First-principles data

r2SCAN meta-GGA run on gamma-GaSe (R3m) finished: theoretical Kane parameter E_p for the transition across the lowest direct bandgap = 3.10 eV
optB86b-vdW run on orthorhombic LaMgSb2 (Pbcm) finished: magnetic moment per atom = 0.00 μB/atom